r2SCAN, of the electrons alone, at long wavelengths gives Rb2KZn2F7 in I4/mmm a Δn of 0.006 and an index of refraction (n) of 1.499.